Computed values

Pb$_{4}$Si$_{4}$Ge$_{3}$C$_{5}$ [Imm2] was studied in WC (remark: doubtful: it includes the strain energy of another functional's geometry), where its E$_{mix}$ (ref. PbSiGe$_{2}$ and PbSiC$_{2}$, both Amm2) equals 40.04 meV per atom.